Simulation summary

- amorphous form of Ga2O3, Ga atom (neighbours O at 1.84, 1.86, 1.89 and 1.90 Å; nearest metal Ga at 3.18 Å), defect-free, melt-quenched sample 3: HSE06 ΔSCF on r2SCAN geometries (remark: not checked against measurements; a learned potential made the glass) core-electron binding energy shift ΔCEBE of Ga 2p from the Ga mean in the defect-free film 0.03 eV
- α-cristobalite SiO2(101) with 4.9 single silanols per nm², C atom (in C10H24N3W; bonded to 3 H and N; one of 2 alike) of the adsorbed product of the step O-H* + W(NtBu)2(NMe2)2 → O-W(NtBu)2(NMe2)* + HNMe2, coverage 0.61 per nm²: HSE06 ΔSCF on r2SCAN+rVV10 geometries (remark: its lab check passed, but had no case like this; the product may have lower forms) binding energy Eb of the carbon 1s level with respect to the vacuum level of the surface without adsorbates (calibrated to one measured line) 291.25 eV
- removal of one bromine atom from an isolated CrBr2 molecule to leave CrBr: CCSD(T)//ωB97X-D3(BJ) (remark: not checked against measurements) bond cleavage energy at 0 K 3.28 eV
- the intermediate in the aqueous cleavage of the Sn-O bond of Sn(OH)2F-OSn(OH)3 (a cluster model of SnO2) by F⁻, 3 further explicit waters, etchant at 1 mol/L, a path on which the metal first binds the new group; at this point: with the bond whole and a new group other than water on the metal: ωB97M-V/SMD//B3LYP-D4 Wiberg index of the scissile Sn–O bond to the leaving group 0.36, IAO charge on the central Sn atom 2.02 e, net atomic charge of the leaving O from IAO population analysis -0.86 e
- [In(H2O)6]^3+ + C2H3N <=> [In(C2H3N)(H2O)5]^3+ + H2O (aqueous), ligand, in any protonation state: acetonitrile: r2SCAN-D4/SMD//B3LYP-D4 with 12 explicit outer waters (remark: the same calculation in ωB97M-V/SMD missed its lab check; the method's mean absolute error on like measurements is 1.9 log units) log10 K_assoc at T = 25 °C -0.5
- ZnO (P63mc) at a doping level of 2.6×10²¹ cm⁻³ (6.25% substitution of O by F), periodic dopants in charge state q = 0, undoped lattice parameters from r2SCAN, w/o SOC: r²SCAN (remark: the same calculation in HSE06 missed its lab check) Burstein–Moss shift of the undoped host at the same electron concentration in the rigid-band approximation 1.998 eV, optical mass for the same number of electrons added to the frozen bands of the undoped host 0.584 m₀, unscreened free-carrier plasma energy from rigid filling of the undoped host's conduction bands to the same electron concentration 2.50 eV
- Ca atom inserted into amorphous SiO2, net charge +1, Fermi energy at midgap, cell average over ground-state sites: r2SCAN+rVV10 on r2SCAN geometries (remark: not checked against measurements; a learned potential made the glass) solution energy relative to bulk Ca -1.21 eV, solution energy relative to an isolated Ca atom -3.45 eV
- a-InGaZnO4 with a surface OH coverage of 6.9 per nm², reaction [C6H5N]H* + Hf(NMe2)4 → [C6H5N]Hf(NMe2)3* + HNMe2 (Hf(NMe2)4 = tetrakis(dimethylamido)hafnium) at a full inhibitor layer of aniline (bound by aniline + OH* → C6H6N* + H2O; 4.3 per nm²), 1.16 nm² supercell: r2SCAN+rVV10 (remark: not checked against measurements; one patch of a glass that a learned potential made; the slab has a lower form) reaction energy to the fully separated products, referenced to the separated reactants 2.08 eV